DFT results

HF adsorbed on bare In0.5Ga0.5As(110), coverage 0.69 per nm², intact | ωB97M-V//r2SCAN+rVV10 (remark: the same calculation in r2SCAN+rVV10 missed its lab check; the alloy is an ordered stand-in) | adsorption energy (negative if bound): -0.56 eV